DFT results

Compound; Symmetry; Method; Theoretical density [g/cc]; Formation energy ΔE_cp relative to the most competing phases [meV atom⁻¹]; Cohesive energy E_c [eV/atom]
Cs2GdGaO4; P21; r2SCAN; 5.50; 34; 4.82